First-principles data

According to r2SCAN shifted to the HSE06 gap, Cu₁₅Ta₃Nb₂S₂₀ (space group P4̄2m) has a RI (long-wavelength limit) of 2.50, a clamped-ion dielectric permittivity ε(∞) of 6.27, a real part of the complex refractive index at 589 nm of 2.69, an optical birefringence (λ → ∞) of 0.000, a birefringence Δn at 589 nm of 0.000 and a reciprocal dispersive power of 10.

At the r2SCAN+rVV10 shifted to the HSE06 gap level, Ba2CaSnS4 (space group P2/m) shows a refractive index n at 9° from [100] (λ = 589 nm) of 2.64, a refractive index for 589 nm light polarised parallel to the b-axis of 2.68 and a 589 nm index of refraction with vibration direction nearly normal to (001) of 2.68.

According to r²SCAN, Ca₂CuSi (space group Amm2) has a mean imaginary part of the interband dielectric function from 800 to 2500 nm of 16.

According to r²SCAN, BaAg2TiF8 (space group P2/m) has a F 2p electron count per atom (filled states) of 5.6 and a centroid of the occupied F 2p PDOS (E_VBM = 0) of -4.17 eV.

According to r2SCAN+U+rVV10, RbBaCrCl₆ (space group P3̄1c) has a spontaneous magnetization of 0.13 T.

At the r²SCAN level, YRu3Si7 (space group R-3c) shows a position of the reflectivity dip of 730 nm and a R_min at the reflectivity dip of 36 %.

According to r2SCAN+rVV10, RhBi₄Te (space group C2/c) has a DOS(EF) of 0.40 per eV per atom.

According to HSE06, CsAsSe₃ (space group P2₁) has a calculated bandgap of 2.08 eV.